Formula, Symmetry, Theory, Remark, Mean electron effective mass [m_e]
MgSiO3, C2/m, MN12-L, -, 0.43
Lu₂BaSe₄, "Fd3̄m, no. 227", r2SCAN+D3(BJ)-ATM, -, 0.50
ordered Cd₀.₂Zn₀.₈Te, "R3m, no. 160", r2SCAN+D4, -, 0.11
ZnCd₂MgS₄, "P4̄2m, no. 111", DFT-PBEsol, -, 0.17
BiSc₃SeTe₅, "Cm, no. 8", r2SCAN+SOC, doubtful, 0.65
PdPbF6, R-3m, DFT-HSE06, -, 0.68
AuSr₂O₂Cl, "R3̄m, no. 166", DFT-PBEsol, -, 0.61
ZnSiN₂, "R3̄m, no. 166", PBEsol+D3(BJ), -, 0.43